First-principles data

Task: estimate the GW (G0W0@PBEsol) result for monoclinic Ba2La2O5 (P2_1/c, #14) ((001) biaxial strain, ε = +0.75%).
Answer: theoretical lowest direct bandgap 5.499 eV

Task: estimate the DD-PBE0 result for triclinic C12H10Cl2HgN2O4 (P-1, #2) (pressurized to 1 GPa).
Answer: theoretical lowest direct bandgap 4.639 eV

Q: What does HSE06 hybrid DFT give for LaBiIn2O6 (Pmn21)?
A: The theoretical lowest direct bandgap is 4.081 eV and the median of the energy distribution of optical transitions is 7.902 eV.

Q: What does revPBE0 give for B2AsBi (R3m) (remark: doubtful)?
A: The theoretical lowest direct bandgap is 1.573 eV.

Measurements on unstrained Zn2In2S5 (IIIa, R3m) find a band gap of 2.7 eV (300 K, direct, E perpendicular to c, absorption).
Q: What does rev-vdW-DF2 give for rhombohedral Zn2In2S5 (R3m, #160) ((11-20) plane strained biaxially by -2.25%, remaining dimensions unchanged)?
A: The theoretical lowest direct bandgap is 0.235 eV.

Task: estimate the HSE06 hybrid DFT result for monoclinic In3Ga2PAs4 (Cm, #8).
Answer: theoretical lowest direct bandgap 0.834 eV

Task: estimate the HSE06 hybrid DFT result for ReSTe (F-43m).
Answer: theoretical lowest direct bandgap 1.143 eV

Task: estimate the HSEsol result for monoclinic CaTl2I4 (C2/m, #12).
Answer: theoretical lowest direct bandgap 3.777 eV and hole eff. mass (directional harmonic avg.) 1.532 m_e